Simulation summary

Co2PtNi2Al3 [Cmmm], neutral Ni antisite on the Pt site, 32-atom cell, from the pure elements by mBEEF (remark: doubtful: it includes the strain energy of another functional's geometry) → defect formation energy 0.53 eV
Nb10Si7 [P-31m], neutral Nb interstitial, 34-atom cell, Nb-rich by DFT-PBEsol → defect formation energy 2.94 eV
In5Ga2P4As3 [Cm], neutral In vacancy (site 2 of 5), 42-atom cell, from the pure elements by PBEsol+D3(BJ) (remark: doubtful: it includes the strain energy of another functional's geometry) → defect formation energy 3.56 eV
SrY2Sn9 [P4/mmm], neutral Sn monovacancy (site 4 of 4), 24-atom cell, from the pure elements by PET-OMat-S (machine-learned potential) → defect formation energy 0.37 eV
In7GaAs6Sb2 [Pm], neutral interstitial O atom, 32-atom cell, from the pure elements by DFT (r2SCAN) → defect formation energy -1.21 eV
RuPt2Ni2Al5 [P4mm], neutral Pt antisite on the Ni site (14-fold site), 40-atom cell, from the pure elements by DFT-PBEsol → defect formation energy -0.69 eV
AuTeH [P-1], neutral Au monovacancy (2-fold site), 36-atom cell, from the pure elements by rVV10 → defect formation energy 0.60 eV
InGa2As3 [P-4m2], neutral Ga interstitial, 24-atom cell, from the pure elements by hybrid DFT (HSE06) (remark: doubtful: it includes the strain energy of another functional's geometry) → defect formation energy 2.98 eV
In5Al3As6Sb2 [P1], neutral Sb interstitial, 32-atom cell, from the pure elements by DFT (r2SCAN) (remark: doubtful: the cell, or its vacuum, may be too small for this result) → defect formation energy 3.65 eV
CrFeNi6 [P4/mmm], neutral Ni-on-Fe antisite, 32-atom cell, from the pure elements by DFT-PBEsol → defect formation energy 0.33 eV
Zr6MnS2 [P31m], neutral Mn antisite on the S site, 27-atom cell, from the pure elements by hybrid DFT (HSE06) (remark: doubtful: it includes the strain energy of another functional's geometry) → defect formation energy 4.55 eV
KLiSO4 [P6_3], neutral Li monovacancy, 42-atom cell, from the pure elements by SevenNet-0 (machine-learned potential) → defect formation energy 4.30 eV